{"formula": "the reaction CH2NCH2* → CH2NCH* + H* on Si-terminated tetragonal WSi2(112)", "xc": "RPBE//rev-vdW-DF2", "activation barrier from the adsorbed reactant [eV]": 1.29}
{"formula": "the reaction BH3* + F* → BH2* + HF* on W(110)", "xc": "r²SCAN+rVV10//rev-vdW-DF2", "remark": "the same calculation in rev-vdW-DF2 missed its lab check", "activation barrier from the separately adsorbed reactants [eV]": 1.79}
{"formula": "surface reaction Ti(NH)Br4_ads → Ti(NH)Br3_ads + Br_ads on TiN(100), N/Ti termination", "xc": "rev-vdW-DF2", "remark": "this method missed its lab check", "activation barrier from the adsorbed reactant [eV]": 0.35}
{"formula": "amorphous SiO2 with a surface concentration of 1.4 free –OH sites/nm²", "case": "etch step (*O)3Si(OH) + HF(g) → (*O)3SiF + H2O(g) (HF replacing OH), initial d(Si-O) = 1.62, 1.63, 1.65, 1.66 Å at the reacting Si, 1.62 Å bond broken, cell area 1.45 nm²", "xc": "transition-state theory on HSE06-D3(BJ)//r²SCAN+rVV10", "remark": "r2SCAN+rVV10 missed its lab check on barriers; one patch of a glass that a learned potential made; one site of one small amorphous model; the surface is metastable, as it has a lower form", "log10 of the rate of crossing the barrier in s⁻¹ (from the gas at 1 Torr, per free site, 25 °C)": -8.0, "log10 of the rate of crossing the barrier in s⁻¹ (from the gas at 1 Torr, per free site, 250 °C)": -3.6, "log10 of the rate of crossing the barrier in s⁻¹ (from the gas at 1 Torr, per free site, 600 °C)": -1.2, "log10 of the rate constant of crossing the barrier in s⁻¹ (from the adsorbed state, 25 °C)": -5.0, "log10 of the rate constant of crossing the barrier in s⁻¹ (from the adsorbed state, 250 °C)": 2.2, "log10 of the rate constant of crossing the barrier in s⁻¹ (from the adsorbed state, 600 °C)": 5.9}
{"formula": "amorphous InGaZnO4", "case": "Ga atom (bonded to 4 O; 2.90 Å from the defect) at an O vacancy holding one H (charge +1; as H on metal; the missing O was bonded to 2 Ga and 1 Zn; nearest metals Ga at 1.8 Å, Zn at 1.8 Å, Ga at 2.9 Å, Zn at 3.8 Å and Ga at 3.9 Å)", "xc": "HSE06 on r²SCAN geometries", "remark": "such values missed their lab check; a learned potential made the glass", "quadrupole coupling C_Q of ⁷¹Ga [MHz]": 29.9}
{"formula": "GeMe4 adsorbed on hydroxylated α-Al2O3(0001), with 15.3 bridging OH per nm²", "case": "molecular adsorbate, areal density 0.73 nm⁻²", "xc": "r²SCAN+rVV10", "net Bader charge on the adsorbate [e]": 0.00, "vacuum level shift on adsorption [eV]": 0.07}
{"formula": "2H-tungsten diselenide", "case": "Cl_{Se}", "xc": "HSE", "remark": "not converged with the cell's size; this method missed its lab check", "transition level above valence band (+1/0) [eV]": 1.20, "transition level below conduction band (+1/0) [eV]": 0.31}
{"formula": "amorphous indium gallium oxide with an atomic In:Ga ratio of 1:1", "case": "In atom (bonded to 5 O at 2.07 to 2.32 Å), defect-free quenched configuration #1", "xc": "LAK on r²SCAN geometries", "remark": "such values missed their lab check, which had only other elements; a learned potential made the glass", "quadrupole coupling C_Q of ¹¹⁵In [MHz]": 352}
{"formula": "a shorted capacitor of wurtzite Al0.67Sc0.33N (0001) between Ti-ended TiN(111) electrodes", "case": "8 cation planes thick, ordered alloy with zigzag chains of the rarer cation, rock-salt TiN strained to fit the film, abrupt single-domain model, with 1/3 N removed for each outermost cation at its top interface, polarized away from the top interface, planes counted from the interface that the polarization points away from", "xc": "r²SCAN+rVV10", "remark": "not checked against measurements; the electrode is strained by up to 5.6%", "mean cation Bader charge in cation plane 7 [e]": 2.22, "mean cation Bader charge in cation plane 8 [e]": 1.74}
{"formula": "amorphous In-Zn oxide (In:Zn = 1:3)", "case": "O atom (bonded to 1 In and 3 Zn; 2.48 Å from the defect) at an O vacancy holding one H (charge -1; as H on metal; the missing O was bonded to 1 In and 3 Zn; nearest metals Zn at 1.9 Å, Zn at 2.0 Å, Zn at 2.1 Å, In at 2.1 Å and Zn at 3.0 Å)", "xc": "LAK on r²SCAN geometries", "remark": "such values missed their lab check; a learned potential made the glass; it may ionize in a larger cell; metals trap two of the electrons, and in HSE06 such forms are almost never as stable as charge +1", "quadrupole coupling C_Q of ¹⁷O [MHz]": 2.14}
{"formula": "Si0.5Ge0.5(100), with OH on each dimer's Si and H on its Ge, on alternate sides of the row", "case": "reaction O-H* + MoO2Cl2 → O-MoO2Cl* + HCl (first ligand exchange), 1.22 nm² cell", "xc": "HSE06-D3(BJ)//r²SCAN+rVV10", "remark": "not checked against measurements; one random arrangement of the alloy", "adsorption energy before reaction (negative if bound) [eV]": -1.00, "reaction energy (from the separated reactants to the separated products) [eV]": -0.61, "reaction energy (from the separated reactants to the adsorbed products, before desorption) [eV]": -1.05, "desorption energy of the gaseous product [eV]": 0.44}
{"formula": "amorphous TiO2 with 4.1×10¹⁴ OH/cm²", "case": "MoO2Cl2 adsorbed on a full inhibitor layer of butylphosphonic acid (bound by BuPO3H2 + OH* → PC4H10O3* + H2O; 3.4 per nm²), in-plane cell area 1.46 nm², pressure of the gas 10 Pa", "xc": "transition-state theory on HSE06-D3(BJ)//r²SCAN+rVV10", "remark": "not checked against measurements; one patch of a glass that a learned potential made; with estimated vibrations", "log10 of the equilibrium fractional coverage by the intact molecule, ignoring reactions (400 °C)": -8.6}
{"formula": "half-monolayer (2×1) phase of O in triply coordinated sites on Mo(110)", "case": "C atom (in C5MoO5; bonded to O and Mo, and to 3 Mo of the surface) of reacted Mo(CO)6 (split into C5MoO5 (on Mo and O) and CO (on Mo)), surface coverage 0.89 nm⁻²", "xc": "RPBE ΔSCF on r²SCAN+rVV10 geometries", "remark": "its lab check passed, but had no case like this; other products may be lower", "core-level C 1s binding energy (from the Fermi level, calibrated to one measured line) [eV]": 284.76}
{"formula": "divanadium nitride", "sg": "P-31m, #162", "case": "Cu_{N}, most favorable crystallographically distinct site", "xc": "r²SCAN", "remark": "not checked against measurements", "solution energy (against bulk Cu and N2) [eV]": 6.82}
{"formula": "bond breaking in a free GeO molecule to give neutral Ge and O atoms", "xc": "r²SCAN-D4//ωB97X-D3(BJ)", "remark": "not checked against measurements; an atom's spin-orbit lowering may be too small", "bond dissociation energy at 0 K [eV]": 6.75}
{"formula": "gas-phase dissociative electron attachment e⁻ + SiMe3(Me-amd) → SiMe2(Me-amd) + CH3⁻", "case": "Me-amd: N,N'-dimethylacetamidinato", "xc": "ωB97M-V//ωB97X-D3(BJ)", "remark": "not checked against measurements", "thermochemical threshold energy at 0 K [eV]": 3.54}